When the (112̄0) surface of wurtzite aluminum antimonide (space group P6₃mc) (13.1 Å film) is calculated with DFT (PBEsol), the mean distance to the nearest neighbour is 2.652 Å, the distance between the film's outermost nuclei is 11.36 Å and the shortest distance between two atoms is 2.625 Å. When a free-standing 2D crystal of stannous oxide (space group Pmn2₁) (1 layer) is calculated with r2SCAN+D3(BJ), the mean distance to the nearest neighbour is 2.118 Å, the height between the outermost atoms is 2.644 Å, the lattice constant a is 3.332 Å and the lattice constant b is 4.011 Å. We ran DFT (PBEsol) on the (010) surface of TaNbAsP (space group Imm2) (10.2 Å film) and found that its mean distance to the nearest neighbour is 2.511 Å, its distance between the film's outermost nuclei is 8.812 Å and its shortest distance between two atoms is 2.458 Å. We ran DFT (LDA) on the (1 1 0) surface of niobium phosphide (space group I4₁md) (4.7 Å film) and found that its mean distance to the nearest neighbour is 2.469 Å, its distance between the film's outermost nuclei is 3.739 Å and its shortest distance between two atoms is 2.438 Å. We ran DFT (PBEsol) on a free-standing 2D crystal of Ga₂Al₄Se₅S and found that its mean distance to the nearest neighbour is 2.399 Å, its height between the outermost atoms is 4.923 Å, its lattice constant a is 6.415 Å, its lattice constant b is 6.415 Å, its mean distance from Al to its 4 nearest neighbours is 2.446 Å and its mean distance from Ga to its 4 nearest neighbours is 2.487 Å. When the (1 0 0) surface of Ti₄CN (space group C2/m) (4.5 Å film) is calculated with DFT (PBE), the mean distance to the nearest neighbour is 2.114 Å, the distance between the film's outermost nuclei is 2.651 Å and the shortest distance between two atoms is 2.100 Å. When a free-standing 2D crystal of titanium(IV) sulfide (space group P3̄m1) (3 layers) is calculated with PBE+D3(BJ), the mean distance to the nearest neighbour is 2.410 Å, the height between the outermost atoms is 14.02 Å and the mean spacing of the layers is 5.574 Å. When the (0 1 0) surface of HgCaF₄ (space group Cmmm) (11.1 Å film) is calculated with DFT (PBEsol), the mean distance to the nearest neighbour is 2.223 Å, the distance between the film's outermost nuclei is 10.12 Å and the shortest distance between two atoms is 2.188 Å. When the (110) surface of CdO (space group F-43m) (5.5 Å film) is calculated with DFT (PBE), the mean distance to the nearest neighbour is 2.126 Å, the distance between the film's outermost nuclei is 3.614 Å and the shortest distance between two atoms is 2.088 Å. When the (110) surface of BiTaO4 (space group I41/amd) (10.6 Å film) is calculated with DFT (PBE), the mean distance to the nearest neighbour is 1.937 Å, the distance between the film's outermost nuclei is 9.962 Å and the shortest distance between two atoms is 1.843 Å. We ran DFT (PBEsol) on the (1 1 0) surface of ZnCu₃ (space group Pmmm) (6.3 Å film) and found that its mean distance to the nearest neighbour is 2.525 Å, its distance between the film's outermost nuclei is 4.527 Å and its shortest distance between two atoms is 2.514 Å. We ran DFT (LDA) on the (0 0 1) surface of palladium diarsenide (space group C2/c) (10.6 Å film) and found that its mean distance to the nearest neighbour is 2.430 Å, its distance between the film's outermost nuclei is 8.978 Å and its shortest distance between two atoms is 2.380 Å. When the (1 0 0) surface of W₃GeSi₅ (space group Fmm2) (6.8 Å film) is calculated with DFT (PBEsol), the mean distance to the nearest neighbour is 2.530 Å, the distance between the film's outermost nuclei is 5.037 Å and the shortest distance between two atoms is 2.484 Å. When the (101) surface of MoNi (space group P4/nmm) (10.9 Å film) is calculated with DFT (PBE), the mean distance to the nearest neighbour is 2.511 Å, the distance between the film's outermost nuclei is 9.753 Å and the shortest distance between two atoms is 2.444 Å. We ran DFT (PBEsol) on a (001) film of BaSi (about 10 Å thick, with Sr for the outermost Ba) and found that its mean distance to the nearest neighbour is 2.858 Å, its height between the outermost atoms is 8.563 Å and its distance from a replaced site to the nearest atom of the rest of the film is 3.280 Å. When the (1 0 0) surface of NbSiAs (space group P4/nmm) (7.0 Å film) is calculated with DFT (PBEsol), the mean distance to the nearest neighbour is 2.558 Å, the distance between the film's outermost nuclei is 5.209 Å and the shortest distance between two atoms is 2.436 Å.